First-principles data

Within r²SCAN ΔSCF, an In atom (neighbours O at 2.04, 2.07, 2.13 and 2.14 Å; nearest metal Ga at 3.05 Å; 2.18 Å from the defect) at an O vacancy (charge +2; the missing O was bonded to 1 In, 1 Ga and 1 Zn; nearest metals Ga at 1.8 Å, Zn at 1.8 Å, In at 2.2 Å, Zn at 2.8 Å and Zn at 3.3 Å) in amorphous InGaZnO4 of low density (5.53 g/cm³) (remark: not checked against measurements; a learned potential made the glass; without the cell's charged background, about 0.2 eV higher per unit of positive charge) is found to have a core-level In 3d binding-energy shift (relative to its element's mean in the defect-free film) of 0.70 eV.